First-principles data

InGaZnO₄ in a low-density amorphous state at 5.24 g/cm³, Ga atom (bonded to 4 O at 1.81 to 1.85 Å), defect-free, melt-quenched sample 6 by DFT-r2SCAN (remark: such values missed their lab check; a learned potential made the glass) → gallium-71 quadrupolar coupling C_Q 10.7 MHz, electric field gradient asymmetry parameter 0.86